## gallium nitride
HSE06 results
calculated widest gap in the density of states around E$_{F}$: 3.205 eV
calculated energy gap between occupied and unoccupied states: 3.205 eV
experimental value: band gap 3.4 eV (hexagonal)

## Al1 As4 In5 P2 (#1), Cd at the In position (site 1 of 5), 1 of 15 replaced
r²SCAN+D3(BJ)-ATM results
calculated widest gap in the density of states around E$_{F}$: 0.709 eV
calculated energy gap between occupied and unoccupied states: 0.000 eV

## F6 Mn1 Ni1 (#148), neutral vacant Ni site, 32-site supercell
DD-RSH-CAM results
calculated widest gap in the density of states around E$_{F}$: 3.848 eV
calculated energy gap between occupied and unoccupied states: 0.500 eV
net magnetic moment of the simulation cell (spin only): 16 μB
largest local spin magnetic moment μ$_{spin}$: 2.868 μB

## Rb3KAu2Sb2 (Pm), neutral K vacancy, 32-atom cell
r²SCAN+D3(BJ) results
remark: doubtful: the moment doesn't fit the electron count, so bands are partly filled on this k-mesh
calculated widest gap in the density of states around E$_{F}$: 1.304 eV
calculated energy gap between occupied and unoccupied states: 0.000 eV